First-principles data

We ran DFT (r2SCAN) on Co incorporated on the Ga sublattice (CoGa) in α-gallium oxide and found that its net atomic charge of Co from Bader analysis, defect charge state +2 is 1.76 e, its net atomic charge of Co from Bader analysis, defect charge state +1 is 1.69 e, its net atomic charge of Co from Bader analysis, defect charge state 0 is 1.50 e and its net atomic charge of Co from Bader analysis, defect charge state -1 is 1.36 e.